Relaxed structures from a DFT study of S on P's site at the P core of the 30° Shockley partial in GaP (F-43m)

They can include metastable forms and reference structures, such as a clean host or a free molecule. Learned potentials proposed many of the starting structures, and made any amorphous part.

The defect in the dipole's cell (Ga288P287S, charge -3), relaxed in r2SCAN:
576
Lattice="20.6184 -18.908 0.9328 19.5518 18.908 -0.8187 0 0 15.4207" pbc="T T T"
P 12.019 9.037 -0.336
Ga 27.634 9.86 -0.285
P 16.54 5.89 -0.174
Ga 25.45 6.684 -0.201
P 18.744 9.029 -0.157
P 25.424 9.039 -0.207
Ga 14.261 9.818 -0.22
Ga 20.972 9.812 -0.153
P 14.284 12.186 -0.195
Ga 23.196 12.951 -0.152
Ga 16.591 3.527 -0.112
Ga 23.293 3.532 -0.095
P 23.234 5.89 -0.147
Ga 18.767 6.668 -0.144
P 20.971 12.168 -0.119
Ga 16.526 12.965 -0.124
P 23.197 15.305 -0.081
P 16.581 15.326 -0.04
Ga 18.823 16.125 -0.014
P 12.343 -0.418 0.068
Ga 12.441 -2.769 0.213
Ga 25.826 -2.752 0.23
P 28.171 -6.682 0.398
Ga 10.296 -5.932 0.391
P 10.263 -3.605 0.359
P 30.424 -3.452 0.39
Ga 30.408 -5.841 0.485
P 8.075 -6.712 0.562
Ga 5.869 -2.867 0.643
Ga 32.692 -2.701 0.828
S 5.931 -0.548 0.87
Ga 3.809 0.347 0.912
P 39.603 -0.416 1.078
Ga 37.418 0.396 1.128
P 32.865 -0.354 1.229
P 4.124 2.696 1.202
Ga 6.434 3.376 1.399
Ga 33.169 3.608 1.441
P 6.428 5.796 1.407
P 33.207 5.957 1.47
Ga 8.661 6.633 1.527
P 30.956 2.889 1.606
Ga 28.766 6.743 1.603
P 28.751 9.085 1.618
Ga 10.898 9.851 1.566
P 10.989 2.684 1.669
Ga 13.205 3.51 1.741
P 13.171 5.885 1.667
P 26.567 5.906 1.718
Ga 15.403 6.67 1.739
P 15.392 9.037 1.719
Ga 24.31 9.823 1.73
P 8.96 -0.482 1.762
P 17.734 2.745 1.834
P 24.412 2.746 1.837
Ga 19.952 3.527 1.845
Ga 26.619 3.545 1.773
P 19.895 5.887 1.79
Ga 22.116 6.674 1.781
P 22.089 9.03 1.771
Ga 17.626 9.817 1.769
P 17.639 12.18 1.804
P 24.303 12.174 1.762
Ga 19.872 12.965 1.821
P 28.886 -0.392 1.88
Ga 24.535 0.386 1.935
P 19.912 15.325 1.902
Ga 22.144 16.12 1.888
P 15.659 -0.4 1.963
P 22.326 -0.409 1.969
Ga 11.121 0.304 1.952
Ga 17.858 0.386 1.955
P 18.014 -16.143 2.128
Ga 20.247 -15.353 2.11
P 13.562 -3.552 2.147
P 20.236 -3.549 2.097
Ga 15.762 -2.757 2.09
Ga 22.457 -2.768 2.107
P 20.307 -12.99 2.178
Ga 15.872 -12.178 2.219
Ga 22.547 -12.215 2.204
P 15.874 -9.824 2.232
P 22.561 -9.849 2.217
Ga 18.095 -9.045 2.2
P 18.071 -6.687 2.172
P 24.786 -6.708 2.231
Ga 13.611 -5.902 2.216
Ga 20.294 -5.909 2.169
P 26.974 -3.543 2.2
Ga 29.204 -2.712 2.24
Ga 30.938 0.631 2.24
Ga 11.424 -9.052 2.324
Ga 24.802 -9.077 2.275
P 11.405 -6.711 2.309
Ga 27.019 -5.907 2.298
Ga 9.157 -2.735 2.27
P 29.287 -9.882 2.408
P 31.533 -6.671 2.447
Ga 6.964 -5.916 2.508
P 6.96 -3.576 2.57
Ga 33.785 -5.913 2.655
P 33.835 -3.549 2.737
Ga 36.101 -2.779 2.831
P 2.734 -0.422 2.853
Ga 0.542 0.391 2.908
P 36.326 -0.42 3.039
Ga 34.139 0.363 3.131
P 34.252 2.753 3.325
P 7.615 2.661 3.395
Ga 32.101 6.745 3.412
Ga 9.838 3.492 3.544
Ga 29.891 3.705 3.544
P 9.812 5.873 3.489
P 29.864 6.028 3.532
P 12.031 9.059 3.52
Ga 12.039 6.681 3.571
P 25.424 9.044 3.647
Ga 14.27 9.835 3.636
Ga 27.638 9.856 3.564
Ga 7.949 0.276 3.686
P 14.371 2.744 3.701
P 27.733 2.76 3.694
Ga 16.593 3.528 3.744
P 16.541 5.892 3.682
P 23.237 5.891 3.706
Ga 18.769 6.671 3.711
Ga 25.453 6.69 3.652
P 18.748 9.032 3.699
Ga 20.976 9.819 3.703
P 14.285 12.203 3.662
P 20.981 12.177 3.738
Ga 16.528 12.975 3.735
Ga 23.207 12.969 3.708
Ga 27.803 0.376 3.823
P 21.08 2.741 3.783
Ga 23.292 3.531 3.759
P 16.577 15.335 3.825
P 23.233 15.322 3.785
Ga 18.821 16.131 3.848
P 12.322 -0.412 3.903
P 18.992 -0.402 3.894
P 25.609 -0.408 3.9
Ga 14.513 0.382 3.866
Ga 21.199 0.382 3.884
P 21.352 -16.15 4.028
P 16.892 -3.544 4.025
Ga 19.104 -2.761 4.01
Ga 23.614 -15.381 4.054
Ga 16.911 -15.35 4.071
P 16.971 -12.985 4.132
P 23.665 -13.009 4.127
Ga 19.197 -12.202 4.11
P 19.209 -9.839 4.126
Ga 21.44 -9.061 4.137
P 14.734 -6.685 4.14
P 21.419 -6.699 4.107
Ga 16.948 -5.9 4.096
Ga 23.651 -5.921 4.14
P 23.593 -3.559 4.058
Ga 12.434 -2.763 4.07
Ga 25.818 -2.76 4.093
Ga 25.921 -12.25 4.226
P 25.932 -9.867 4.216
P 12.543 -9.82 4.239
Ga 14.76 -9.036 4.165
Ga 10.288 -5.919 4.24
P 10.246 -3.583 4.19
P 30.438 -3.448 4.24
Ga 28.171 -9.063 4.31
P 28.175 -6.678 4.251
Ga 30.414 -5.839 4.338
P 8.072 -6.708 4.409
Ga 5.894 -2.753 4.551
Ga 32.728 -2.733 4.671
Ga 31.004 0.629 4.721
P 6.015 -0.421 4.848
Ga 3.873 0.41 4.782
P 39.591 -0.408 4.94
Ga 37.391 0.395 5.004
P 33.05 -0.411 5.076
P 4.115 2.766 5.053
Ga 6.41 3.509 5.22
P 6.415 5.886 5.246
Ga 33.189 3.614 5.271
P 33.215 5.96 5.317
P 30.992 2.874 5.422
Ga 8.666 6.655 5.386
Ga 10.902 9.86 5.424
P 11.011 2.721 5.527
P 13.179 5.899 5.526
Ga 28.761 6.754 5.483
P 28.748 9.094 5.483
Ga 13.227 3.53 5.606
Ga 26.611 3.55 5.609
P 19.896 5.888 5.646
P 26.564 5.91 5.574
Ga 15.411 6.679 5.597
Ga 22.118 6.674 5.634
P 15.396 9.043 5.574
P 22.09 9.032 5.626
Ga 17.631 9.821 5.624
Ga 24.312 9.825 5.587
P 24.306 12.176 5.62
P 9.061 -0.442 5.739
P 29.063 -0.341 5.727
P 17.736 2.746 5.69
P 24.406 2.747 5.692
Ga 19.954 3.527 5.701
P 17.645 12.182 5.657
Ga 19.877 12.972 5.675
Ga 22.155 16.14 5.734
P 15.658 -0.399 5.809
P 22.307 -0.412 5.833
Ga 11.224 0.369 5.835
Ga 17.86 0.386 5.804
Ga 24.505 0.386 5.811
P 19.923 15.331 5.755
Ga 15.763 -2.756 5.941
P 18.008 -16.143 5.985
Ga 20.244 -15.354 5.965
P 20.307 -12.99 6.031
P 18.071 -6.687 6.027
Ga 20.293 -5.909 6.024
P 13.563 -3.552 5.996
P 20.233 -3.551 5.952
Ga 22.453 -2.77 5.964
Ga 15.878 -12.175 6.07
Ga 22.549 -12.216 6.054
P 15.876 -9.822 6.085
P 22.564 -9.847 6.069
Ga 24.805 -9.072 6.128
Ga 18.097 -9.044 6.054
P 24.794 -6.7 6.085
Ga 13.611 -5.903 6.068
P 26.996 -3.524 6.052
Ga 9.151 -2.77 6.124
Ga 29.233 -2.679 6.088
Ga 11.423 -9.049 6.178
P 11.404 -6.708 6.155
Ga 27.029 -5.894 6.151
P 29.291 -9.866 6.267
P 31.534 -6.664 6.306
Ga 6.972 -5.926 6.367
P 6.964 -3.591 6.436
Ga 33.784 -5.907 6.52
P 33.825 -3.543 6.615
Ga 36.087 -2.765 6.695
P 2.738 -0.4 6.69
Ga 0.554 0.397 6.76
P 36.263 -0.4 6.924
Ga 7.198 0.313 6.926
Ga 34.057 0.425 7.045
P 7.508 2.691 7.165
P 34.239 2.791 7.189
P 9.787 5.834 7.343
Ga 32.099 6.728 7.263
Ga 9.793 3.429 7.399
Ga 29.896 3.599 7.379
P 29.88 5.955 7.376
Ga 12.02 6.661 7.428
P 12.023 9.045 7.376
Ga 27.635 9.864 7.423
P 27.713 2.774 7.539
P 16.544 5.894 7.539
Ga 25.451 6.686 7.509
P 25.425 9.041 7.504
Ga 14.265 9.823 7.491
P 14.287 12.191 7.515
Ga 27.876 0.421 7.617
P 14.379 2.745 7.561
P 21.081 2.74 7.64
Ga 16.598 3.531 7.602
Ga 23.293 3.533 7.616
P 23.234 5.891 7.563
Ga 18.771 6.673 7.568
P 18.749 9.034 7.555
Ga 20.977 9.82 7.559
P 20.98 12.178 7.593
Ga 16.529 12.97 7.586
Ga 23.206 12.975 7.563
P 23.235 15.328 7.638
P 25.664 -0.397 7.727
Ga 14.532 0.382 7.724
Ga 21.188 0.38 7.744
P 16.584 15.33 7.671
Ga 18.827 16.13 7.697
P 12.348 -0.41 7.78
P 18.983 -0.404 7.75
P 21.352 -16.143 7.882
Ga 23.608 -15.359 7.913
Ga 16.911 -15.344 7.93
Ga 16.946 -5.902 7.95
P 23.599 -3.554 7.911
P 16.889 -3.546 7.878
Ga 12.437 -2.766 7.918
Ga 19.101 -2.763 7.865
Ga 25.827 -2.752 7.94
P 16.97 -12.98 7.988
P 23.662 -12.992 7.989
Ga 19.199 -12.2 7.965
P 19.211 -9.837 7.981
Ga 21.442 -9.06 7.992
Ga 14.757 -9.042 8.019
P 14.731 -6.69 7.993
P 21.422 -6.696 7.961
Ga 23.654 -5.918 7.995
P 10.252 -3.583 8.05
Ga 25.914 -12.228 8.09
P 25.929 -9.852 8.077
P 12.54 -9.832 8.09
P 28.173 -6.673 8.109
Ga 10.295 -5.917 8.088
P 30.426 -3.448 8.1
Ga 28.17 -9.056 8.168
Ga 30.411 -5.836 8.196
P 8.078 -6.708 8.27
Ga 5.904 -2.759 8.417
Ga 32.693 -2.699 8.538
Ga 3.836 0.381 8.657
P 5.99 -0.428 8.764
P 39.608 -0.41 8.784
Ga 37.421 0.397 8.835
P 32.867 -0.352 8.938
P 4.087 2.748 8.91
Ga 6.377 3.483 9.066
P 6.408 5.869 9.1
Ga 33.17 3.61 9.15
P 33.207 5.958 9.179
Ga 8.659 6.644 9.239
P 30.957 2.891 9.316
Ga 28.766 6.741 9.311
P 28.752 9.082 9.324
Ga 10.899 9.855 9.278
P 9.053 -0.542 9.438
P 10.987 2.678 9.376
P 13.169 5.884 9.379
P 26.568 5.905 9.428
P 15.391 9.037 9.43
Ga 24.31 9.822 9.441
P 17.736 2.745 9.547
P 24.412 2.745 9.547
Ga 13.203 3.509 9.455
Ga 26.619 3.544 9.483
P 19.895 5.887 9.502
Ga 15.402 6.67 9.451
Ga 22.116 6.673 9.491
P 22.089 9.03 9.481
Ga 17.626 9.818 9.48
P 17.639 12.181 9.514
P 24.305 12.171 9.472
Ga 19.872 12.969 9.53
P 28.887 -0.391 9.59
Ga 24.534 0.385 9.645
Ga 19.953 3.527 9.557
P 19.915 15.328 9.612
Ga 22.148 16.133 9.588
P 15.662 -0.401 9.671
P 22.325 -0.41 9.679
Ga 11.159 0.309 9.699
Ga 17.86 0.385 9.664
P 18.013 -16.142 9.837
Ga 20.245 -15.35 9.818
P 13.562 -3.553 9.85
P 20.235 -3.551 9.807
Ga 15.762 -2.759 9.796
Ga 22.457 -2.769 9.817
P 20.307 -12.987 9.888
Ga 15.873 -12.178 9.928
Ga 22.546 -12.209 9.915
P 15.874 -9.823 9.941
P 22.561 -9.844 9.929
Ga 18.096 -9.045 9.91
P 18.07 -6.688 9.882
P 24.786 -6.703 9.945
Ga 13.611 -5.904 9.922
Ga 20.294 -5.91 9.879
P 26.974 -3.54 9.911
Ga 30.939 0.633 9.949
Ga 11.425 -9.054 10.027
Ga 24.8 -9.07 9.99
P 11.406 -6.713 10.005
Ga 27.019 -5.904 10.01
Ga 9.175 -2.765 10.018
Ga 29.204 -2.71 9.951
P 29.288 -9.873 10.12
P 31.534 -6.668 10.159
Ga 6.971 -5.934 10.224
P 6.98 -3.605 10.295
Ga 33.786 -5.911 10.365
P 33.834 -3.548 10.448
Ga 36.1 -2.777 10.54
P 2.704 -0.409 10.565
Ga 0.524 0.395 10.629
P 36.326 -0.418 10.747
Ga 7.353 0.285 10.76
Ga 34.139 0.364 10.84
P 7.521 2.677 11.004
P 34.252 2.755 11.036
Ga 32.1 6.746 11.121
Ga 9.793 3.43 11.242
P 9.788 5.832 11.195
P 29.864 6.028 11.242
P 12.021 9.043 11.23
Ga 29.891 3.706 11.254
Ga 12.019 6.658 11.281
Ga 14.261 9.825 11.346
Ga 27.641 9.84 11.275
P 14.37 2.738 11.412
P 27.733 2.76 11.404
P 16.539 5.889 11.393
P 23.237 5.888 11.416
Ga 18.767 6.669 11.422
Ga 25.453 6.685 11.362
P 18.746 9.03 11.409
P 25.424 9.038 11.357
Ga 20.974 9.817 11.413
P 14.279 12.195 11.372
P 20.979 12.174 11.446
Ga 16.522 12.97 11.444
Ga 23.206 12.967 11.414
Ga 27.803 0.376 11.533
P 21.08 2.739 11.494
Ga 16.59 3.526 11.455
Ga 23.292 3.529 11.469
P 16.57 15.331 11.534
P 23.236 15.32 11.486
P 12.348 -0.422 11.632
P 18.99 -0.404 11.604
P 25.609 -0.408 11.611
Ga 14.526 0.375 11.582
Ga 21.198 0.38 11.594
Ga 18.812 16.129 11.553
P 21.341 -16.145 11.741
P 16.89 -3.544 11.734
Ga 19.102 -2.762 11.719
Ga 23.597 -15.364 11.768
Ga 16.912 -15.349 11.782
P 16.971 -12.984 11.843
P 23.658 -12.997 11.846
Ga 19.198 -12.201 11.822
P 19.209 -9.838 11.838
P 14.732 -6.685 11.849
P 21.419 -6.699 11.82
Ga 16.947 -5.9 11.805
P 23.592 -3.56 11.771
Ga 12.442 -2.774 11.78
Ga 25.818 -2.76 11.804
Ga 25.914 -12.242 11.947
P 25.93 -9.862 11.934
P 12.541 -9.818 11.947
Ga 21.44 -9.062 11.852
Ga 14.759 -9.036 11.875
Ga 10.302 -5.945 11.95
Ga 23.65 -5.923 11.856
P 10.27 -3.623 11.917
Ga 28.17 -9.062 12.024
P 28.175 -6.677 11.963
Ga 30.414 -5.839 12.05
P 30.438 -3.448 11.951
P 8.083 -6.731 12.12
Ga 5.907 -2.768 12.253
Ga 32.727 -2.733 12.381
Ga 31.004 0.629 12.43
Ga 3.857 0.376 12.493
P 6.016 -0.429 12.557
P 39.572 -0.41 12.655
Ga 37.378 0.396 12.719
P 33.05 -0.411 12.785
P 4.091 2.74 12.758
Ga 6.382 3.458 12.912
Ga 33.189 3.616 12.981
P 6.413 5.848 12.956
P 33.213 5.963 13.028
P 30.991 2.875 13.133
Ga 8.659 6.635 13.092
Ga 10.897 9.851 13.133
P 10.984 2.673 13.226
P 13.166 5.88 13.233
Ga 28.762 6.749 13.196
P 28.749 9.088 13.197
P 9.069 -0.566 13.3
Ga 13.2 3.505 13.308
Ga 26.611 3.548 13.32
P 26.563 5.908 13.285
Ga 15.399 6.667 13.305
Ga 22.116 6.67 13.344
P 15.389 9.033 13.283
P 22.087 9.026 13.335
Ga 17.624 9.813 13.334
Ga 24.309 9.815 13.295
P 24.302 12.165 13.325
P 29.063 -0.342 13.437
P 17.735 2.744 13.4
P 24.406 2.746 13.403
Ga 19.953 3.525 13.411
P 19.894 5.885 13.355
P 17.637 12.174 13.366
Ga 19.87 12.962 13.381
Ga 22.137 16.119 13.426
P 15.663 -0.401 13.528
P 22.305 -0.412 13.544
Ga 11.172 0.305 13.546
Ga 17.862 0.384 13.519
Ga 24.504 0.386 13.522
P 19.908 15.321 13.46
P 18.005 -16.143 13.699
Ga 20.242 -15.353 13.68
P 20.306 -12.99 13.747
P 18.069 -6.687 13.738
Ga 20.291 -5.909 13.736
P 13.567 -3.556 13.711
P 20.231 -3.551 13.663
Ga 15.765 -2.759 13.655
Ga 22.452 -2.769 13.675
Ga 15.876 -12.175 13.781
Ga 22.549 -12.219 13.777
P 15.874 -9.821 13.796
P 22.564 -9.85 13.787
Ga 18.095 -9.044 13.766
P 24.794 -6.705 13.801
Ga 13.612 -5.906 13.782
P 26.996 -3.526 13.763
Ga 29.232 -2.68 13.799
Ga 11.425 -9.055 13.893
Ga 24.807 -9.08 13.85
P 11.407 -6.717 13.875
Ga 27.028 -5.896 13.863
Ga 9.186 -2.791 13.859
P 29.287 -9.881 13.976
P 31.531 -6.671 14.016
Ga 6.972 -5.956 14.069
P 6.985 -3.625 14.123
Ga 33.78 -5.912 14.23
P 33.822 -3.546 14.326
Ga 36.083 -2.767 14.406
P 2.706 -0.423 14.39
Ga 7.329 0.262 14.549
Ga 0.531 0.394 14.471
P 36.256 -0.402 14.639
Ga 34.052 0.424 14.758
P 7.513 2.63 14.866
P 34.237 2.79 14.9
P 9.782 5.816 15.05
Ga 32.099 6.727 14.976
Ga 9.797 3.408 15.102
Ga 29.896 3.598 15.09
P 29.88 5.954 15.09
Ga 12.015 6.65 15.136
Ga 27.876 0.42 15.328
P 14.371 2.74 15.265
P 27.713 2.774 15.25
P 25.664 -0.397 15.438
Ga 14.524 0.379 15.439
P 21.08 2.74 15.35
P 18.984 -0.404 15.464
Ga 21.189 0.38 15.456
P 21.354 -16.149 15.597
Ga 23.619 -15.383 15.63
Ga 16.909 -15.344 15.643
P 23.599 -3.554 15.622
P 16.89 -3.546 15.593
Ga 19.101 -2.762 15.577
P 16.968 -12.98 15.699
P 23.666 -13.014 15.708
Ga 19.196 -12.2 15.678
P 19.209 -9.837 15.693
Ga 21.44 -9.059 15.705
Ga 14.756 -9.042 15.732
P 14.731 -6.69 15.707
P 21.421 -6.696 15.672
Ga 16.945 -5.902 15.663
Ga 23.653 -5.917 15.706
Ga 25.928 -12.275 15.815
P 25.934 -9.885 15.794
P 12.539 -9.833 15.807
Ga 28.168 -9.067 15.878
